Calculated properties

[r2SCAN-D4/SMD//B3LYP-D4] aqueous cleavage of the Hf-N bond of Hf(NH2)3-NHHf(NH2)3 (a cluster model of a nitrogen-rich nitride of Hf) by HF2⁻, 3 added explicit waters, c(etchant) = 1 mol/L, via initial addition of the new group to the metal (remark: this method missed its lab check; the change with temperature is unreliable; the metal has fewer neighbors than in many solids, so may react far more easily than its film; the metal may hold too few waters; ωB97M-V's barriers on metals are below measured ones; forms with a further bridge, which can be much lower, were left out): log10 of the per-bond transition state theory rate in s⁻¹ at 80 °C in 1 M etchant = 6.0
[ωB97M-V/C-PCM//B3LYP-D4] aqueous Ge-Si oxidation by CH3CO3H (SiGe cluster model: Ge(SiH3)2(OH)-SiH3), stepwise oxidation mechanism, 3 additional explicit waters, etchant concentration 1 mol/L (remark: this method missed its lab check; the change with temperature is unreliable; the vibrations don't confirm a saddle; ωB97M-V's barriers for Ge and SiGe are far above those from measured etch rates): log10 of the per-bond transition state theory rate in s⁻¹ at 80 °C in 1 M etchant = -0.6
[r2SCAN-D4/SMD//B3LYP-D4] HF-assisted hydrolysis of the Si-Cl bond of Si(SiH3)3-Cl (cluster model of halogen-etched Si) in water, microsolvated by 3 extra waters, 1 mol/L etchant, associative route (remark: this method missed its lab check; the change with temperature is unreliable; the vibrations don't confirm a saddle): log10 of the per-bond transition state theory rate in s⁻¹ at 80 °C in 1 M etchant = 5.6
[LC-ωPBE-D3(BJ)/SMD//B3LYP-D4] the aqueous oxidation of the Ge-H bond of Ge(GeH3)2F-H (a cluster model of germanium) by H2O2, 3 further explicit waters, etchant at 1 mol/L, multistep oxidation (remark: this method missed its lab check; the change with temperature is unreliable; ωB97M-V's barriers for Ge and SiGe are far above those from measured etch rates): log10 of the per-bond transition state theory rate in s⁻¹ at 80 °C in 1 M etchant = -12.9
[LC-ωPBE-D3(BJ)/SMD//B3LYP-D4] aqueous oxidation of the Si-H bond of Si(AsH2)(SiH3)(OH)-H (a cluster model of silicon with arsenic) by peracetic acid, 3 additional explicit water molecules, 1 M etchant, single-step oxidation (remark: this method missed its lab check; the change with temperature is unreliable): log10 of the per-bond transition state theory rate in s⁻¹ at 80 °C in 1 M etchant = -8.2
[PBE0-D3(BJ)/SMD//B3LYP-D4] aqueous-phase oxidation of SiH(GeH3)(OH)-GeH3 (a model cluster for SiGe) with H2O2 at the Si-Ge bond, stepwise oxidation mechanism, 3 additional explicit waters, etchant concentration 1 mol/L (remark: this method missed its lab check; the change with temperature is unreliable; ωB97M-V's barriers for Ge and SiGe are far above those from measured etch rates): log10 of the per-bond transition state theory rate in s⁻¹ at 80 °C in 1 M etchant = -0.2
[LC-ωPBE-D3(BJ)/SMD//B3LYP-D4] breaking of the Si-N bond in a cluster model of SiCN, Si(NH2)3-NHSi(CH3)3, on reaction with HF in the aqueous phase, microsolvated by 3 extra waters, 1 mol/L etchant, associative route (remark: this method missed its lab check; the change with temperature is unreliable; probably overstates the barrier, as another protonated group would leave first; ωB97M-V's Si-N barriers are far below those from measured etch rates): log10 of the per-bond transition state theory rate in s⁻¹ at 80 °C in 1 M etchant = 5.4
[r2SCAN-D4/SMD//B3LYP-D4] Si–O bond cleavage at Si(OH)2-O in the Si(OH)2O(SiH2O)2 ring (a cluster model of strained SiO2) by HF in aqueous solution, microsolvated by 3 extra waters, 1 mol/L etchant, associative route (remark: this method missed its lab check; the change with temperature is unreliable): log10 of the per-bond transition state theory rate in s⁻¹ at 80 °C in 1 M etchant = 4.5